{"formula": "slab of hexagonal wurtzite Ga0.67Sc0.33N(0001) in contact on both sides with the (0001) surface of short-circuited titanium electrodes", "case": "monodomain ordered-alloy slab of 8 cation planes, minority cations forming zigzag chains, hcp Ti strained to be commensurate with the slab", "xc": "PBEsol on r2SCAN+rVV10 geometries", "remark": "the same calculation in HSE06 missed its lab check; an electrode reconstructed; an interface reacted", "φ_Bn at the interface where P points from the electrode into the film [eV]": 0.81, "Φ_n (P pointing toward the interface) [eV]": 1.35, "depth of the valence-band maximum below the electrode Fermi level (P away from the interface) [eV]": 2.24, "Schottky barrier for holes Φ_Bp (P toward the contact) [eV]": 1.69}
{"formula": "solid Cu2(C7H12N3)2 (C7H12N3 has SMILES C1CN=C2[N-]CCCN2C1)", "case": "2 formula units per primitive cell of the P21/c molecular crystal", "xc": "PBE0-D4//rev-vdW-DF2", "remark": "the same calculation in rev-vdW-DF2 missed its lab check on differences between like compounds; melting and decomposition are ignored; this method overstates metal-organics' vapor pressures, on average over tenfold; a very soft mode may overstate the entropy and pressure", "log₁₀[p_vap(25 °C)/Pa]": -10.4, "log₁₀[p_vap(250 °C)/Pa]": 1.5, "log₁₀[p_vap(300 °C)/Pa]": 2.8, "log₁₀[p_vap(350 °C)/Pa]": 4.0, "sublimation point at 1 Torr [K]": 545}
{"formula": "3.0×10²¹ cm⁻³ In-doped SiC (polytype 4H, P63mc, C-site dopant fraction 6.25%)", "case": "r2SCAN cell dimensions of the dopant-free crystal, periodic neutral dopants, h site 4-fold coordinated by Si, local point group 3m, spin-orbit effects excluded", "xc": "DFT (r2SCAN)", "remark": "not checked against measurements; another form is close in energy, and other methods may prefer it", "doping-induced valence band edge shift (aligned at the host cores) [eV]": -0.303, "spectral weight retained by the valence band edge [%]": 71, "atom-projected weight of In at the valence band edge E_V [%]": 0.4}
{"formula": "an isolated pair of neutral Be and Cr atoms", "case": "lowest electronic state found, head-on collision, by centre-of-mass energy", "xc": "scalar-relativistic ωB97M-V", "remark": "not checked against measurements", "turning-point distance for a collision energy of 1000 eV [Å]": 0.2865, "turning-point distance for a collision energy of 3000 eV [Å]": 0.1685}
{"formula": "amorphous WN with one added Pt atom", "case": "starting positions at the largest voids, after relaxation, mean over sites", "xc": "PBEsol on r2SCAN geometries", "remark": "the same calculation in r2SCAN missed its lab check; a learned potential made the glass; some hops don't start from their lowest state; the glass settled further at some sites; other atoms move most in some hops; single hops understate the barrier to diffusion", "minimum migration energy for one hop [eV]": 1.71, "E_sol at the saddle point of the easiest hop, referenced to bulk Pt [eV]": 2.32}
{"formula": "gas-phase dissociation SiI(NMe2)3⁻ → Si(NMe2)3⁻ + I", "xc": "ωB97M-V//ωB97X-D3(BJ)", "remark": "not checked against measurements; the ion is at best metastable; a dipole-bound anion wouldn't show in this basis", "dissociation energy at 0 K [eV]": 2.18}
{"formula": "clean Cu(100) surface", "case": "reaction SiMe3(NMe2) → SiMe3* + NMe2* (SiMe3(NMe2) = (dimethylamino)trimethylsilane), cell footprint 1.01 nm², gas pressure set to 10 Pa", "xc": "transition-state theory on r2SCAN+rVV10", "remark": "this method missed its lab check on sticking probabilities; a lower path may exist; the product can fall back, so it assumes a further step that takes 1 s; with estimated vibrations", "log10 of the site-normalised net rate (s⁻¹) at 150 °C, parallel reactions not considered": -8.3, "log10 of the site-normalised net rate (s⁻¹) at 250 °C, parallel reactions not considered": -7.2, "log10 of the site-normalised net rate (s⁻¹) at 350 °C, parallel reactions not considered": -7.9, "log10 of the site-normalised net rate (s⁻¹) at 450 °C, parallel reactions not considered": -8.8}
{"formula": "MFM capacitor of tetragonal (P4mm) BaTiO3 (001) with its Rh-terminated RhAl(001) top and bottom electrodes shorted", "case": "16 cation planes thick, ending in TiO2 below and BaO above, CsCl-type RhAl strained to fit the film, abrupt single-domain model, polarized toward the top interface", "xc": "LDA on r2SCAN+rVV10 geometries", "remark": "the same calculation in HSE06 missed its lab check; the electrode is strained by up to 5.7%; a band edge may be pinned at the Fermi level", "φ_Bn at the interface where P points from the electrode into the film [eV]": 0.20, "Φ_n (P pointing toward the interface) [eV]": 0.32, "depth of the valence-band maximum below the electrode Fermi level (P away from the interface) [eV]": 1.58, "Schottky barrier for holes Φ_Bp (P toward the contact) [eV]": 1.46}
{"formula": "one Br atom on free-standing monolayer h-BN with a single N vacancy", "case": "the relaxed defect's two sides differ, and one is called the upper", "xc": "transition-state theory on RPBE-D3(0) on r2SCAN+rVV10 geometries", "remark": "not checked against measurements; the atom probably desorbs more easily than it passes; assumes that the spin changes freely; rough, by a factor of ten or more; no tunnelling", "log10 of the rate of crossing the barrier through the sheet in s⁻¹ (from where it lands from above, 25 °C)": -104.8, "log10 of the rate of crossing the barrier through the sheet in s⁻¹ (from where it lands from above, 400 °C)": -40.0}
{"formula": "interstitial H near the interface of Hf0.5Zr0.5O2/SiO2 on Si(001)", "case": "0.3 Å into the amorphous SiO2 from interface 4, the lower (001) face of Si against SiO2, bonded to 1 O at charge +1, bonded to 1 Si at charge -1", "xc": "DFT (r2SCAN)", "remark": "one site in one model; its depth differs with its charge; the same calculation in HSE06 missed its lab check", "Hubbard U of the defect level, U_eff, with q = 0 as the middle charge state [eV]": -1.15}
{"formula": "gas-phase dissociation SiMe2(NH2)2⁺ → SiMe(NH2)2⁺ + CH3", "xc": "ωB97M-V//ωB97X-D3(BJ)", "remark": "not checked against measurements", "dissociation energy at 0 K [eV]": 0.84}
{"formula": "self-trapped holes (a peroxide at charge +2) in amorphous In-Ga-Zn oxide (In:Ga:Zn = 4:2:3)", "case": "on atoms within a few Å of an O site at the top of the valence band, originally bonded to In at 2.10 Å, In at 2.11 Å, In at 2.17 Å, Zn at 2.34 Å", "xc": "HSE06 (relaxed in HSE06)", "remark": "a learned potential made the glass; not checked against measurements, and a related check on crystals missed; one site in one model", "effective U parameter (correlation energy) [eV]": -0.45}
{"formula": "aqueous cleavage of the Ge-S bond of Ge(OH)3-SGeH3 (a cluster model of sulfur-passivated germanium) by water", "case": "pure water, 3 explicit water molecules added, via the associative pathway", "xc": "r2SCAN-D4/SMD//B3LYP-D4", "remark": "this method missed its lab check", "ΔG‡(25 °C, largest rise from reactants or any earlier minimum) [kJ/mol]": 75.8, "log10 of the reaction rate per bond in 1/s from the Eyring equation for pure water at 25 °C": -0.5}
{"formula": "free-standing Hf0.5Zr0.5O2 slab (parent phase: monoclinic P21/c, orientation: (100), cation layers: 6)", "case": "Hf and Zr ordered on alternate planes, bare slab with its in-plane cell relaxed, areas taken before relaxation", "xc": "r2SCAN+rVV10", "remark": "not checked against measurements", "surface energy (mean of both faces) [J m⁻²]": 2.06, "relative energy ΔE referenced to monoclinic P21/c bulk [meV per cation]": 588.2, "size of the vacuum-level shift from one face to the other [eV]": 0.00}
{"formula": "a-SiO2 (4.1 Si-CH3/nm²)", "case": "etch step (*O)3Si(CH3) + HCl(g) → (*O)2SiCl(CH3) + *OH (HCl breaking the Si-O back bond), Si site with initial Si-O bond lengths of 1.62, 1.64 and 1.67 Å and Si-C of 1.85 Å, cleavage of the 1.62 Å bond, 1.45 nm² surface cell", "xc": "HSE06-D3(BJ)//r2SCAN+rVV10 with a CCSD(T) cluster correction", "remark": "not checked against measurements; may include the release of crowding strain; one patch of a glass that a learned potential made; one site of one small amorphous model", "product energy relative to the separated reactants [eV]": 0.71}
{"formula": "the gas-phase dissociation CHFCl → CHCl + F", "xc": "B2GP-PLYP-D3(BJ)//ωB97X-D3(BJ)", "remark": "not checked against measurements; a ground state's spin is unsure", "bond dissociation energy (BDE) at 0 K [eV]": 4.87}
{"formula": "migration of the H atom deeper into Rh at its (111) surface", "case": "initial state: most stable subsurface site down to 2.15 Å, final state: most stable site 2.15–4.3 Å deep, moving atom: the most weakly adsorbed of 6 H per cell (10.6 nm⁻²), others remain adsorbed", "xc": "RPBE on rescaled rev-vdW-DF2 geometries", "remark": "not checked against measurements", "overall classical barrier height (ZPE excluded) [eV]": 0.50}
{"formula": "reaction Ru(tmm)(CO)* → Ru(tmm)* + CO* on Ru/Si-terminated CsCl-type RuSi(110)", "case": "tmm: trimethylenemethane", "xc": "optB88-vdW//rev-vdW-DF2", "remark": "the same calculation in rev-vdW-DF2 missed its lab check", "transition-state energy relative to the adsorbed reactant [eV]": 0.47}
{"formula": "hydroxylated α-Al2O3(0001) with 15.3 bridging OH/nm²", "case": "reaction O-H* + O-SiH2I* → (O)2SiH2* + HI (later ligand exchange; following O-H* + SiH2I2 → O-SiH2I* + HI; the grafted Si is bonded to one O of the surface), lateral cell area of 1.37 nm²", "xc": "r2SCAN+rVV10", "remark": "other bonds change too", "interatomic distance of the newly created Si-O bond in the reaction product [Å]": 1.65}
{"formula": "a-InGaO (In:Ga = 1:5)", "case": "O atom (bonded to 3 Ga; 3.54 Å from the defect) at interstitial H (charge +1; as a hydroxyl; nearest metals Ga at 2.3 Å, Ga at 2.6 Å, Ga at 2.6 Å, Ga at 2.7 Å and Ga at 2.9 Å)", "xc": "DFT (r2SCAN)", "remark": "such values missed their lab check; a learned potential made the glass", "nuclear quadrupole coupling constant C_Q of ¹⁷O [MHz]": 5.44, "asymmetry parameter η of the electric field gradient tensor": 0.30}
{"formula": "one Nb atom adsorbed on freestanding graphene with an SW defect", "xc": "RPBE on r2SCAN+rVV10 geometries", "remark": "the same calculation in r2SCAN+rVV10 missed its lab check", "E_b at the lowest-energy site, relative to the free atom (positive = bound) [eV]": 2.80, "energy of the transition state for crossing the sheet, with the free atom as zero [eV]": 0.72, "energy at the most stable site relative to an adatom on the pristine sheet [eV]": -2.07, "transition-state energy of through-layer migration, adatom on the pristine layer as reference [eV]": 1.45}
{"formula": "L12 LaPd3", "sg": "Pm-3m", "case": "r2SCAN structure", "xc": "r2SCAN + spin-orbit coupling", "G/A (ballistic) across (001) [×10¹⁵ S/m²]": 0.355, "G/A (ballistic) across (110) [×10¹⁵ S/m²]": 0.394, "G/A (ballistic) across (111) [×10¹⁵ S/m²]": 0.419}
{"formula": "gaseous YCp2⁺", "case": "singlet, cation of: bis(cyclopentadienyl)yttrium", "xc": "ωB97X-D3(BJ)", "zero-point energy [eV]": 4.614}
{"formula": "the intermediate in the aqueous cleavage of the Ti-N bond of Ti(NH2)3-NHTi(NH2)3 (a cluster model of a nitrogen-rich nitride of Ti) by HF", "case": "3 further explicit waters, etchant at 1 mol/L, a path on which the metal first binds the new group; at this point: with the bond whole and a new group other than water on the metal", "xc": "B3LYP-D4/C-PCM", "internuclear distance of the scissile Ti–N bond to the leaving group [Å]": 2.169}